| Crystal | Space group | Case | Functional | Cleavage energy [J m⁻²] |
|---|---|---|---|---|
| Hf3ZrSe8 | C2/m | sheet, 2 layers | SevenNet-0+D3(BJ) (machine-learned potential) | 0.5 |
| monoclinic SiS2 (silicon disulfide) | No. 14 | atomically thin sheet, 3 layers thick | r2SCAN+rVV10 | 0.2 |
| 3R-MoSSe | - | atomically thin sheet, 4 layers thick | PET-MAD-S 1.6+D3(BJ) (machine-learned potential) | 0.5 |
| monoclinic SnPtS4 | No. 10 | atomically thin sheet, 2 layers thick | PET-MAD-S 1.6+D3(BJ) (machine-learned potential) | 0.4 |
| trigonal HfSTe | No. 156 | atomically thin sheet, 1-layer-thick film | PBE+D3(BJ) | 0.4 |
| monoclinic W2SSe3 | No. 10 | atomically thin sheet, 1-layer-thick film | PBE+D3(BJ) | 0.6 |
| beta-indium monoselenide | - | atomically thin sheet, 3 layers thick | LDA | 0.2 |
| rhombohedral MoSeTe | No. 160 | atomically thin sheet, 1-layer-thick film | PBE+D3(BJ) | 0.6 |
| trigonal InGaS2 | No. 156 | atomically thin sheet, 1-layer-thick film | PBE+D3(BJ) | 0.3 |
| monoclinic GaB3N3As | No. 8 | atomically thin sheet, 1-layer-thick film | PET-MAD-S 1.6+D3(BJ) (machine-learned potential) | 0.4 |
| P-gold(I) bromide | - | atomically thin sheet, 3 layers thick | PBE+D3(BJ) | 0.3 |
| monoclinic CaCdBr4 | No. 10 | atomically thin sheet, 3 layers thick | PBE+D3(BJ) | 0.2 |
| 2H-WSSe | No. 186 | atomically thin sheet, 4 layers thick | PBE+D3(BJ) | 0.7 |
| hexagonal In2SeS | No. 186 | atomically thin sheet, 3 layers thick | PBE+D3(BJ) | 0.3 |
| delta-gallium selenide | - | atomically thin sheet, 3 layers thick | PBEsol+D3(BJ) | 0.5 |
| ZrTiSn2S8 | P2 | sheet, 1 layer | LDA | 0.2 |
| WMoSe4 | C2/m | sheet, 2 layers | PET-OMat-S+D3(BJ) (machine-learned potential) | 0.6 |
| orthorhombic palladium disulfide | No. 61 | atomically thin sheet, 1-layer-thick film | rVV10 | 0.5 |
| orthorhombic PbSn2O3 | No. 59 | atomically thin sheet, 1-layer-thick film | LDA | 0.5 |
| monoclinic In3Se2S | No. 8 | atomically thin sheet, 1-layer-thick film | PET-OMAD-S+D3(BJ) (machine-learned potential) | 0.5 |
| rhombohedral Ga2TeSe | No. 160 | atomically thin sheet, 1-layer-thick film | PBE+D3(BJ) | 0.3 |
| 3R-molybdenum diselenide | No. 160 | atomically thin sheet, 2 layers thick | PET-MAD-S 1.6+D3(BJ) (machine-learned potential) | 0.5 |
| monoclinic BiAsN2F2 | No. 15 | atomically thin sheet, 2 layers thick | PBE+D3(BJ) | 0.3 |
| TiSn2Se6 | C2/m | sheet, 2 layers | PBE+D3(BJ) | 0.4 |